DFT results

[transition-state theory on CCSD(T)//PBE0-D3(BJ)] gas-phase reaction Si(NHMe)(NMe2)3 → SiH(NMe2)3 + HN=CH2 (remark: not checked against measurements): log10 of the high-pressure rate constant in s⁻¹ (200 °C) = -24.8, log10 of the high-pressure rate constant in s⁻¹ (300 °C) = -18.3, log10 of the high-pressure rate constant in s⁻¹ (400 °C) = -13.7
[transition-state theory on ωB97M(2)//ωB97M-V] gas-phase reaction Si2H6 → SiH2 + SiH4 (remark: not checked against measurements; the saddle lies below the separated products): log10 of the high-pressure rate constant in s⁻¹ (200 °C) = -7.2, log10 of the high-pressure rate constant in s⁻¹ (300 °C) = -3.0, log10 of the high-pressure rate constant in s⁻¹ (400 °C) = -0.4
[transition-state theory on CCSD(T)//PBE0-D3(BJ)] the gas-phase reaction AlH2(NEtMe) → AlH + HNEtMe (remark: not checked against measurements): log10 of the high-pressure rate constant in s⁻¹ (200 °C) = -17.3, log10 of the high-pressure rate constant in s⁻¹ (300 °C) = -12.0, log10 of the high-pressure rate constant in s⁻¹ (400 °C) = -8.2
[transition-state theory on ωB97M-V//PBE0-D3(BJ)] gas-phase reaction Mo(NMe2)4 → MoH(NMe2)3 + MeN=CH2 (remark: not checked against measurements; the saddle lies below the separated products; unsure, as CCSD(T) disagrees; a ground state's spin is unsure; the products need a change of spin): log10 of the high-pressure rate constant in s⁻¹ (200 °C) = -1.4, log10 of the high-pressure rate constant in s⁻¹ (300 °C) = 1.2, log10 of the high-pressure rate constant in s⁻¹ (400 °C) = 3.1
[transition-state theory on ωB97M(2)//PBE0-D3(BJ)] gas-phase reaction GeH3(OEt) → GeH3(OH) + C2H4 (remark: not checked against measurements): log10 of the high-pressure rate constant in s⁻¹ (200 °C) = -15.6, log10 of the high-pressure rate constant in s⁻¹ (300 °C) = -10.5, log10 of the high-pressure rate constant in s⁻¹ (400 °C) = -6.8
[transition-state theory on PBE0-D3(BJ)] the gas-phase reaction GeH3(NHtBu) → GeH3(NH2) + Me2C=CH2 (remark: not checked against measurements): log10 of the high-pressure rate constant in s⁻¹ (200 °C) = -16.9, log10 of the high-pressure rate constant in s⁻¹ (300 °C) = -11.6, log10 of the high-pressure rate constant in s⁻¹ (400 °C) = -7.8
[transition-state theory on CCSD(T)//PBE0-D3(BJ)] gas-phase reaction InMe2(NiPr2) → InHMe2 + iPrN=CMe2 (remark: not checked against measurements): log10 of the high-pressure rate constant in s⁻¹ (200 °C) = -0.9, log10 of the high-pressure rate constant in s⁻¹ (300 °C) = 1.6, log10 of the high-pressure rate constant in s⁻¹ (400 °C) = 3.4
[transition-state theory on ωB97M-V//PBE0-D3(BJ)] gas-phase reaction TeH(nPr) → TeH2 + propene (remark: not checked against measurements; spin-contaminated): log10 of the high-pressure rate constant in s⁻¹ (200 °C) = -9.6, log10 of the high-pressure rate constant in s⁻¹ (300 °C) = -5.4, log10 of the high-pressure rate constant in s⁻¹ (400 °C) = -2.4
[transition-state theory on ωB97M(2)//PBE0-D3(BJ)] gas-phase reaction GeH3F → GeH2 + HF (remark: not checked against measurements): log10 of the high-pressure rate constant in s⁻¹ (200 °C) = -15.0, log10 of the high-pressure rate constant in s⁻¹ (300 °C) = -9.9, log10 of the high-pressure rate constant in s⁻¹ (400 °C) = -6.3
[transition-state theory on ωB97M-V//PBE0-D3(BJ)] gas-phase reaction TaEtCl4 → TaHCl4 + C2H4 (remark: not checked against measurements; the saddle lies below the separated products): log10 of the high-pressure rate constant in s⁻¹ (200 °C) = 1.0, log10 of the high-pressure rate constant in s⁻¹ (300 °C) = 3.1, log10 of the high-pressure rate constant in s⁻¹ (400 °C) = 4.6
[transition-state theory on PBE0-D3(BJ)] gas-phase reaction Sb(OiPr)3 → Sb(OH)(OiPr)2 + propene (remark: not checked against measurements): log10 of the high-pressure rate constant in s⁻¹ (200 °C) = -12.9, log10 of the high-pressure rate constant in s⁻¹ (300 °C) = -8.2, log10 of the high-pressure rate constant in s⁻¹ (400 °C) = -5.0
[transition-state theory on ωB97M-V//PBE0-D3(BJ)] gas-phase reaction SbH2(OtBu) → SbH2(OH) + Me2C=CH2 (remark: not checked against measurements): log10 of the high-pressure rate constant in s⁻¹ (200 °C) = -12.5, log10 of the high-pressure rate constant in s⁻¹ (300 °C) = -7.9, log10 of the high-pressure rate constant in s⁻¹ (400 °C) = -4.7
[transition-state theory on ωB97M-V//PBE0-D3(BJ)] gas-phase reaction TaF4(OEt) → TaF4(OH) + C2H4 (remark: not checked against measurements): log10 of the high-pressure rate constant in s⁻¹ (200 °C) = -11.1, log10 of the high-pressure rate constant in s⁻¹ (300 °C) = -6.8, log10 of the high-pressure rate constant in s⁻¹ (400 °C) = -3.7
[transition-state theory on CCSD(T)//PBE0-D3(BJ)] gas-phase reaction TaH(OEt)4 → Ta(OEt)3 + EtOH (remark: not checked against measurements; the saddle lies below the separated products): log10 of the high-pressure rate constant in s⁻¹ (200 °C) = -11.8, log10 of the high-pressure rate constant in s⁻¹ (300 °C) = -7.4, log10 of the high-pressure rate constant in s⁻¹ (400 °C) = -4.3
[transition-state theory on PBE0-D3(BJ)] gas-phase reaction Zr(OEt)4 → Zr(OH)(OEt)3 + C2H4 (remark: not checked against measurements): log10 of the high-pressure rate constant in s⁻¹ (200 °C) = -16.0, log10 of the high-pressure rate constant in s⁻¹ (300 °C) = -10.7, log10 of the high-pressure rate constant in s⁻¹ (400 °C) = -6.9
[transition-state theory on r2SCAN-D4//PBE0-D3(BJ)] gas-phase reaction GeH3(iBu) → GeH2 + isobutane (remark: not checked against measurements): log10 of the high-pressure rate constant in s⁻¹ (200 °C) = -11.7, log10 of the high-pressure rate constant in s⁻¹ (300 °C) = -7.3, log10 of the high-pressure rate constant in s⁻¹ (400 °C) = -4.2